DFT results

- 2H-MoSe2 (P6_3/mmc), substitutional Ba on the Mo site: DD-RSH-CAM Ba–Se nearest-neighbour bond length for charge -2 2.89 Å, Δr(Ba) from the lattice site, q = -2 0.02 Å